Computed values

compound, symmetry, case, functional, remark, result
InGa₅B₂Sb₈, R3m, -, PBEsol, -, lowest optical phonon at the zone centre (negative if imaginary) 23.00 cm⁻¹
Ag₂ZnGeS₄, I4̄2m, -, HSE06, -, lowest optical phonon at the zone centre (negative if imaginary) 51.10 cm⁻¹
Zr₃Ga₅ intermetallic, Pmmm, -, PBEsol, -, lowest optical phonon at the zone centre (negative if imaginary) 87.85 cm⁻¹
Ti₃C₂N, P3̄m1, uniaxial [11̄00] strain of +2.4%, r2SCAN, -, lowest optical phonon at the zone centre (negative if imaginary) 171.5 cm⁻¹
B7P3As2Sb2, R3m, -, PET-OMat-S (machine-learned potential), -, lowest optical phonon at the zone centre (negative if imaginary) 66.24 cm⁻¹; mean lattice thermal conductivity at 300 K 128.2 W/(m K); lattice thermal conductivity across the c axis at 300 K 168.2 W/(m K); lattice thermal conductivity along the c axis at 300 K 48.11 W/(m K); mean lattice thermal conductivity at 300 K with a single isotope of each element 143.2 W/(m K)
calcium magnesium sulfide CaMg₂S₃, P3̄m1, -, PBEsol, -, lowest optical phonon at the zone centre (negative if imaginary) 130.4 cm⁻¹; mean electronic relative permittivity 5.506; long-wavelength refractive index (mean over directions) 2.346; birefringence (extraordinary less ordinary index) 0.007
LaCl₂I, R3̄m, -, r2SCAN+D3(BJ), doubtful, lowest optical phonon at the zone centre (negative if imaginary) 37.04 cm⁻¹
yttrium iridium phosphide YIrP₂, I4̄m2, in the unit cell of YNiP₂, optB88-vdW, -, lowest optical phonon at the zone centre (negative if imaginary) 122.1 cm⁻¹
orthorhombic PdSi, -, uniaxial [001] strain of -1.2%, HSE06, -, lowest optical phonon at the zone centre (negative if imaginary) 91.76 cm⁻¹
CsHO, Cmc2₁, in the unit cell of FrHO, r2SCAN, -, lowest optical phonon at the zone centre (negative if imaginary) 43.07 cm⁻¹; mean electronic relative permittivity 2.646; long-wavelength refractive index (mean over directions) 1.627
lithium barium copper arsenide LiBa₂CuAs₂, P6̄m2, -, PET-MAD-S 1.6+D3(BJ) (machine-learned potential), -, lowest optical phonon at the zone centre (negative if imaginary) 71.62 cm⁻¹; mean lattice thermal conductivity at 300 K 1.929 W/(m K); lattice thermal conductivity across the c axis at 300 K 1.879 W/(m K); lattice thermal conductivity along the c axis at 300 K 2.028 W/(m K); mean lattice thermal conductivity at 300 K with a single isotope of each element 1.947 W/(m K)
Au₂CuZn intermetallic, P4/mmm, -, MACE-MPA-0 (machine-learned potential), doubtful: it relaxed to a cell whose proportions differ from the given one's by over 8%, lowest optical phonon at the zone centre (negative if imaginary) 67.04 cm⁻¹